First-principles data

* trigonal InGa3Sb2As2 (No. 156): r2SCAN ρ_calc 5.448 g cm⁻³, average distance from each atom to its closest neighbor 2.573 Å, lattice constant a 4.237 Å, c 14.06 Å, average distance from the Sb site to its 4 nearest neighbors 2.671 Å
* InGa3Al2N6 (R3), -1% biaxial strain in the (11-20) plane: r2SCAN lattice constant a 5.547 Å, c 15.44 Å, ρ_calc 5.547 g cm⁻³, average distance from each atom to its closest neighbor 1.920 Å, shortest In–neighbor distance in the first coordination shell 2.112 Å, distance from In to its farthest first-shell neighbor 2.129 Å
* AuPd4Sb (R-3m): r2SCAN+SOC DOS near EF (about ±0.2 eV) 0.386 states/eV per atom
* K2Ga2As3 (P21/c): AM05 me* 0.16 m0
* AsSbSTe2 (Cm): PBEsol ρ_calc 6.058 g cm⁻³, average distance from each atom to its closest neighbor 2.669 Å, lattice constant a 17.98 Å, unit cell dimension b 4.037 Å, c 7.383 Å, β (conventional cell) 98.05 degrees
* trigonal TiMo2SSe5 (No. 156): r2SCAN+rVV10 (remark: doubtful) DOS near EF (about ±0.2 eV) 0.432 states/eV per atom
* TaSSe, freestanding sheet: r2SCAN DOS near EF (about ±0.2 eV) 0.794 states/eV per atom
* tetragonal TiMn2P2 (No. 139): SevenNet-l3i5 (machine-learned potential) (remark: doubtful: it relaxed to a cell whose proportions differ from the given one's by over 8%) formation energy -0.83 eV atom⁻¹
* trigonal SrZrTeO6 (No. 149): QSGW calculated band gap Eg 6.36 eV
* Cs2Rh2NiS4 (Cmme), -0.8% biaxial strain in the (001) plane: HSE06 calculated band gap Eg 0.67 eV
* tetragonal carbon disulphide (No. 136), pressurized to 1.5 GPa: HSE06+D3 V/N 24.4 Å3/atom
* orthorhombic Ba2RhPdSn4 (No. 38), pressurized to 3 GPa: LDA calculated band gap Eg 0.00 eV
* triclinic Mg4ZnSSe4 (No. 1), uniaxial [001] strain of -2%: HSE06 calculated minimum direct band gap 3.455 eV, hole eff. mass (directional harmonic avg.) 0.572 m0, E_strain 1.773 meV/atom, σ_uniaxial (tensile > 0) -1.077 GPa
* tetragonal Cs2TiClBr5 (No. 107): vdW-DF3-opt1 (remark: doubtful) me* 2.07 m0
* monoclinic Ba2Au2HfS5 (No. 12): r2SCAN V/N 24.3 Å3/atom
* double perovskite La2FeCoO6 (No. 148), uniaxial [0001] strain of -0.75%: SCAN maximum site-projected spin moment 3.967 μ_B
* monoclinic molybdenum(IV) oxybromide (No. 12): LDA DOS near EF (about ±0.2 eV) 0.377 states/eV per atom
* ZrSeS (P-4m2), -0.5% uniaxial strain along [100]: N12 V/N 23.8 Å3/atom
* trigonal BaMgAg2As2O8 (No. 147), with the lattice vectors of BaMgAg2V2O8: HSE06 calculated band gap Eg 3.60 eV
* cubic PtCu (No. 198): LDA DOS near EF (about ±0.2 eV) 0.791 states/eV per atom
* trigonal ScAl6GaP8 (No. 156): r2SCAN (remark: doubtful: the cell is unstable against strain in DFT) single-crystal elastic constant C11 150.5 GPa, single-crystal elastic constant C12 57.47 GPa, single-crystal elastic constant C13 46.02 GPa, single-crystal elastic constant C33 175.9 GPa, single-crystal elastic constant C44 -0.85 GPa
* hexagonal chromium monosulfide (No. 194): MS0 (remark: not the ground state) total magnetic moment per atom 1.75 μB/atom
* orthorhombic HfZr2CoNi2Al3 (No. 38), +1% (001) biaxial strain: PBEsol DOS near EF (about ±0.2 eV) 0.705 states/eV per atom, E_strain 2.126 meV/atom, average of the two in-plane principal stresses (tension taken as positive) 2.220 GPa
* orthorhombic carbon diselenide (No. 64): r2SCAN (remark: doubtful: it includes the strain energy of another functional's geometry) formation energy 0.63 eV atom⁻¹